Simulation summary

formula  symmetry  case  theory  electron effective mass m* [mₑ]
SrAl2TiO6  No. 155  -  rev-vdW-DF2+U  1.23
hafnium silicate (HfSiO4)  No. 69  biaxially strained by -1.2% in the (100) plane  GGA-PBEsol  0.74
rhombohedral cesium germanium bromide  -  -  DFT-LDA  0.08
α-tin selenide  No. 62  (100) in-plane biaxial strain of +2.4%, no out-of-plane cell relaxation  DFT-LDA  0.22